Calculated properties

Calculations on the neodymium vanadium oxide Nd₂V₂O₇ in No. 227 (+3% biaxial strain parallel to (001), zero out-of-plane strain) with DFT-PBEsol (remark: doubtful) yield an elastic strain energy of 27.75 meV per atom.

Calculations on the tantalum vanadium carbide Ta₄VC₅ in No. 166 ((0001) biaxial strain, ε = +2%) with PET-OMat-S (machine-learned potential) yield an elastic strain energy of 14.10 meV per atom and an average in-plane stress (σxx + σyy)/2 (tensile > 0) of 10.28 GPa.